| Formula | Symmetry | System | Theory | Result |
|---|---|---|---|---|
| RaAg2 | P6/mmm | wavelength: 633, thickness: 10 | r2SCAN, for the best-conducting or the mean polarisation | ħω_p of the lowest plasmon (most conductive polarisation or polarisation average) 7.43 eV |
| IrICl₂ | #12 | - | DFT (r2SCAN) | ion-clamped dielectric constant 5.45 |
| KAuSe | #63 | - | HSE06, of the electrons alone, at long wavelengths | birefringence 0.496; real part of the refractive index 2.060 |
| ZrFe₂Si₂ | #139 | - | DFT (r2SCAN) | cell volume per atom 14.3 Å³ per atom |
| YAgSe₂ | #166 | - | r2SCAN+rVV10 | net magnetic moment μ 0.00 μB per atom |
| Li₅Pt₃Sb₃ | #119 | wavelength: 633, thickness: 10 | DFT-PBEsol | reflectance difference between polarizations at 633 nm 1 points |
| RbTlO₂ | #166 | - | DFT (r2SCAN) | crystal density 7.93 g/cm^3; energy above the lowest-energy combination of other phases -64 meV/atom; cohesive energy 3.23 eV atom⁻¹ |
| Ca₄Tl₃F₂ | #139 | - | r2SCAN+rVV10 | charge-current spin polarization Pj (majority spin positive) 0.0 %; rms Fermi velocity 6.38 10⁵ m/s; ρλ product 18.6 10⁻¹⁶ Ω m²; (ρλ)_min (best transport axis) 12.4 10⁻¹⁶ Ω m²; free-carrier plasma frequency along the direction where it is highest 5.91 eV |